First-principles data

r2SCAN gives Nb₄B₃C₂ [No. 63] a ρ_calc of 7.42 g cm⁻³, a cohesive energy per atom of 7.38 eV atom⁻¹ and a DOS at the Fermi level of 0.182 per eV per atom.
r2SCAN gives AgZn₂AlSe₄ [No. 82] a ρ_calc of 5.10 g cm⁻³, an energy relative to competing phases of 21 meV atom⁻¹ and a cohesive energy per atom of 3.21 eV atom⁻¹.
r2SCAN+rVV10 gives Cu3Hg2In3Te8 [P-4] a ρ_calc of 6.56 g cm⁻³, an energy relative to competing phases of 2 meV atom⁻¹ and a cohesive energy per atom of 2.90 eV atom⁻¹.
r2SCAN+rVV10 gives MgCd₄Te₅ [No. 82] a ρ_calc of 5.38 g cm⁻³, an energy relative to competing phases of 2 meV atom⁻¹ and a cohesive energy per atom of 2.58 eV atom⁻¹.
r2SCAN predicts that C36 MgNi₂ has a ρ_calc of 6.14 g cm⁻³, an energy relative to competing phases of -66 meV atom⁻¹, a cohesive energy per atom of 3.84 eV atom⁻¹ and a DOS at the Fermi level of 0.75 per eV per atom.
r2SCAN gives Sr₁₅CuGe₁₆O₄₈ [No. 107] a ρ_calc of 6.23 g cm⁻³, an energy relative to competing phases of 107 meV atom⁻¹ and a cohesive energy per atom of 5.21 eV atom⁻¹.
r2SCAN+rVV10 gives Ag₁₆In₁₅TaTe₂₄Se₈ [No. 1] a ρ_calc of 5.97 g cm⁻³, an energy relative to competing phases of 49 meV atom⁻¹ and a cohesive energy per atom of 3.15 eV atom⁻¹.
r2SCAN gives antifluorite sodium oxide a ρ_calc of 2.48 g cm⁻³, an energy relative to competing phases of -383 meV atom⁻¹ and a cohesive energy per atom of 3.02 eV atom⁻¹. In experiments on it, the density is 2.39 g/cm³ (fluorite, X-ray) and the cohesive energy is 881 kJ/mol, or 3.04 eV per atom (atomization energy of the solid, per formula unit).
r2SCAN gives Sc5Se6 [C2/m] a ρ_calc of 4.84 g cm⁻³, an energy relative to competing phases of -23 meV atom⁻¹, a cohesive energy per atom of 5.15 eV atom⁻¹ and a DOS at the Fermi level of 0.48 per eV per atom.
r2SCAN predicts that HoGa2 [P6/mmm] has a ρ_calc of 8.27 g cm⁻³, an energy relative to competing phases of -69 meV atom⁻¹ and a DOS at the Fermi level of 0.35 per eV per atom.
r2SCAN predicts that NaPrMo₂O₈ [No. 82] has a ρ_calc of 4.93 g cm⁻³ and an energy relative to competing phases of -41 meV atom⁻¹.
r2SCAN+rVV10 predicts that In₅SnSb₃Te [No. 20] has a ρ_calc of 5.60 g cm⁻³, an energy relative to competing phases of 9 meV atom⁻¹ and a cohesive energy per atom of 2.96 eV atom⁻¹.